Calculated properties

| Crystal | Case | Theory | Remark | Result |
|---|---|---|---|---|
| dissociation of adsorbed SiH<sub>3</sub>SiH<sub>2</sub>SiH<sub>2</sub> into adsorbed SiH<sub>3</sub>SiH<sub>2</sub> and SiH<sub>2</sub> on the Si-terminated Mo<sub>3</sub>Si(110) surface | - | r2SCAN+rVV10//rev-vdW-DF2 | the same calculation in rev-vdW-DF2 missed its lab check; an adsorbate has partly split; further bonds break past the saddle | activation barrier from the adsorbed reactant 0.24 eV |
| the reaction MoF3* → MoF2* + F* on Si-terminated tetragonal MoSi2(112) | - | rev-vdW-DF2 | this method missed its lab check; further bonds break past the saddle | activation barrier from the adsorbed reactant 0.06 eV |
| CCH<sub>2</sub>OH* → CCHOH* + H* on Ru(0001) | - | rev-vdW-DF2 | this method missed its lab check | activation barrier from the adsorbed reactant 0.12 eV |
| WO((CH<sub>3</sub>)<sub>3</sub>CN)* → WO* + (CH<sub>3</sub>)<sub>3</sub>CN* on the W(110) surface | - | r2SCAN+rVV10//rev-vdW-DF2 | the same calculation in rev-vdW-DF2 missed its lab check; an earlier saddle may be higher | activation barrier from the adsorbed reactant 0.88 eV |
| CH<sub>3</sub>C* → CH<sub>2</sub>C* + H* on Rh(111) | - | RPBE//rev-vdW-DF2 | - | activation barrier from the adsorbed reactant 1.05 eV |
| MoO<sub>2</sub>Br<sub>2</sub>* → MoO<sub>2</sub>Br* + Br* on Mo(321) | - | rev-vdW-DF2 | this method missed its lab check; it probably has a faster way to split; only an estimate, as no saddle converged | activation barrier from the adsorbed reactant 0.14 eV; energy of the transition state relative to the gas-phase reactant -6.33 eV |
| hydrogen transfer from adsorbed BH<sub>2</sub>N(C(CH<sub>3</sub>)(NCH<sub>3</sub>))(CH<sub>3</sub>) to the Co(0001) surface leaving adsorbed BHN(C(CH<sub>3</sub>)(NCH<sub>3</sub>))(CH<sub>3</sub>) | - | r2SCAN+rVV10//rev-vdW-DF2 | the same calculation in rev-vdW-DF2 missed its lab check | activation barrier from the adsorbed reactant 0.49 eV; energy of the transition state relative to the gas-phase reactant -2.24 eV |
| CH<sub>3</sub>C(CH)O(ads) → CH<sub>3</sub>CCH(ads) + O(ads) on CoAl(110) with mixed Al/Co termination | - | rev-vdW-DF2 | this method missed its lab check | activation barrier from the adsorbed reactant 0.29 eV |
| the reaction CO2* → CO* + O* on Si-terminated CoSi2(111) | - | optB88-vdW//rev-vdW-DF2 | the same calculation in rev-vdW-DF2 missed its lab check; the barrier may be too low, as DFT didn't follow the whole path | activation barrier from the adsorbed reactant 0.69 eV; energy of the transition state relative to the gas-phase reactant 0.07 eV |
| Ti(NH)F(ads) → TiNF(ads) + H(ads) on TiN(100) with mixed N/Ti termination | - | RPBE//rev-vdW-DF2 | the barrier may be too low, as DFT didn't follow the whole path | activation barrier from the adsorbed reactant 1.03 eV |
| SiHCl<sub>3</sub>(ad) → SiCl<sub>3</sub>(ad) + H(ad) on Ni/Si-terminated NiSi(111) precovered with 2.6 × 10¹⁴ Si atoms/cm² | in-plane cell area 1.16 nm² | optB88-vdW//rev-vdW-DF2 | the same calculation in rev-vdW-DF2 missed its lab check on clean surfaces' barriers | activation barrier from the adsorbed reactant 0.52 eV; energy of the transition state relative to the gas-phase reactant 0.00 eV; energy of the transition state less that on the clean surface, both relative to the gas 0.13 eV |
| the reaction IrO(hfac)* → Ir(hfac)* + O* on Ir(111) | hfac: hexafluoroacetylacetonate | RPBE//rev-vdW-DF2 | the top lies below the separated reactants or products | activation barrier from the adsorbed reactant -0.73 eV |